| Crystal | Space group | Method | Largest single-site spin moment (m_max) [μB] |
|---|---|---|---|
| VBiF6 | R-3 | LDA+U | 1.845 |